formula & space group & system & theory & remark & result \\
\hline
monoclinic In$_5$Ag$_2$Mg$_4$ & P2/m & (001) surface plane, terminated by a half layer of In over MgIn & r²SCAN & - & electron work function 4.03 eV \\
trigonal AlGeP & P3m1 & substitutional Se impurity at the P site (Se$_{\mathrm{P}}$), 1b site (1/3, 2/3, 0.08) & HSE & further charges may be stable & donor level (1+/0) above E$_v$ 1.25 eV; donor ionization energy (1+/0) 0.04 eV \\
tetragonal Th$_2$Ge & I4/mcm & (100) surface plane, terminated by Th over Ge & r²SCAN & - & surface formation energy 1.64 J m⁻² \\
orthorhombic Ag$_2$SrBa & Amm2 & (011) surface plane, terminated by a half layer of Sr over Ba and, on the other side, terminated by a half layer of Sr over Ag & r²SCAN & - & γ$_{avg}$ 0.57 J m⁻²; mean direction-averaged surface stress (tensile positive) 0.3 N/m \\
orthorhombic AlZn$_2$O$_2$N & Cmc2$_1$ & N-on-O antisite (N$_{\mathrm{O}}$) & r²SCAN with HSE06 band edges & - & zero-phonon transition energy for electron capture by the q = 0 defect 1.81 eV; reorganisation energy λ for electron capture by a centre of charge 0 0.51 eV; average phonon energy for electron capture in charge state 0 65 meV; lower limit of the Huang-Rhys parameter for electron capture at q = 0 7.8; configuration-coordinate crossing-point barrier for electron capture by the 0 charge state 0.84 eV; PL band maximum ħω_max for radiative capture of a CBM electron in charge state 0 1.31 eV \\
tetragonal Sr$_3$BN$_3$ & P4/mmm & - & r²SCAN with HSE06 band edges & - & p-type doping limit above the VBM 0.28 eV; n-type pinning energy below the conduction band minimum -0.58 eV \\
monoclinic Ga$_2$Ca$_3$P$_4$ & C2/c & substitutional O impurity at the P site (O$_{\mathrm{P}}$), at (0.15, 0.09, 0.94), Wyckoff 8f, defect E$_{form}$ minimized over allowed chemical potentials & r²SCAN with HSE06 band edges & further charges may be stable & E$_{form}$ at the VBM (q = +1) 1.21 eV; E$_{form}$ at the VBM (q = 0) 2.14 eV; E$_{form}$ at the VBM (q = -1) 3.05 eV \\
BeSiAsP & I212121 & Cr on Be's site & r²SCAN with HSE06 band edges & - & PL band width W(300 K) for electron capture by the +1 state 0.19 eV \\